First-principles data

DFT-r2SCAN gives Co2Mg3Lu2 (Cmmm) a maximum magnetic moment on an individual atom of 1.42 μB, a magnetisation μ_0M of 0.00 T, an absolute spin polarisation at the Fermi level of 0.0 % and a min(E_non-FM) − E_FM of -32 meV per magnetic atom.

r2SCAN+U gives Mn2CaBaO6 (P-62c) a mass per unit volume of 5.33 g/cc and an energy above the convex hull of competing phases of 54 meV/atom.